Computed values

Crystal	Case	Functional	Ionization potential (semilocal DFT) [eV]	Electron affinity E_ea calculated with a semilocal XC functional [eV]
ilmenite NaBiO3(0001) slab	atoms: as cut	r2SCAN+rVV10	5.14	3.41